We ran N12 on neutral antisite mercury on the cadmium sublattice (Hg_Cd) (site 7 of 7) in Cd₇HgS₈ [P3m1, No. 156] (cell size N_atoms = 48) and found that its calculated maximum gap around the Fermi energy is 0.875 eV and its calculated HOMO-LUMO gap is 0.875 eV.
We ran PET-OMat-S (machine-learned potential) on Ti₃NbNi₄ [I4mm, No. 107] and found that its compression modulus is 156 GPa.
We ran hybrid DFT (HSE06) on a neutral Ta-on-Hf antisite (site 1 of 2) in Hf2Ta3Mo3C8 [P1] (32-atom cell, from the pure elements) (remark: doubtful: it includes the strain energy of another functional's geometry) and found that its defect formation energy is 0.60 eV.
When a free-standing 2D crystal of Bi₂Sb₄Se₃Te₆ [Cm, No. 8] (layer count 2) is calculated with HSE12s, the conduction-band effective mass is 0.10 m0.